- amorphous phase of InGaZnO4 (3 K/ps quench), O atom (bonded to 1 In, 1 Ga and 2 Zn; 3.48 Å from the defect) at interstitial H (charge -1; as a hydroxyl; nearest metals Zn at 2.3 Å, Zn at 2.5 Å, In at 2.6 Å, In at 2.6 Å and Ga at 3.0 Å): LAK on r2SCAN geometries (remark: such values missed their lab check; a learned potential made the glass; it may ionize in a larger cell; metals trap two of the electrons, and in HSE06 such forms are almost never as stable as charge +1) C_Q(¹⁷O) -3.98 MHz
- amorphous oxide with a metal composition of In:Ga:Zn = 1:2:1, O atom (bonded to 2 In, 1 Ga and 1 Zn; 3.81 Å from the defect) at an O vacancy (charge +2; the missing O was bonded to 2 In and 1 Ga; nearest metals In at 2.4 Å, Ga at 2.6 Å, Ga at 2.8 Å, In at 3.0 Å and Ga at 3.2 Å): HSE06 on r2SCAN geometries (remark: such values missed their lab check; a learned potential made the glass) C_Q(¹⁷O) 1.09 MHz